Simulation summary

1. unsupported ultrathin film of rutile-phase TiO2 (P42/mnm) consisting of 6 cation planes parallel to (110), Al,F co-doped 2×1 cell, 1 Al on Ti and 1 F on O per 38 Å² cell, bare, dopants in the second cation layer: r2SCAN on r2SCAN+rVV10 geometries (remark: the same calculation in r2SCAN+rVV10 missed its lab check) ΔE_seg vs. mid-slab site (< 0 if segregation is favored) -0.239 eV per Al
2. a free-standing (111) film of 6 cation layers cut from polar orthorhombic (Pca21) HfO2, polar axis c, with 1 × (OH⁻ added on the positive face and H⁺ added on the negative face), doped with 2 Al for Hf and 1 O vacancy per 45 Å² cell, dopants in the outermost cation layer at the polarization's negative face: LDA on r2SCAN+rVV10 geometries (remark: the same calculation in r2SCAN+rVV10 missed its lab check; includes a lasting rearrangement of the host; the doped film is only metastable with the dopants in the middle) ΔE_seg vs. mid-slab site (< 0 if segregation is favored) -0.701 eV per Al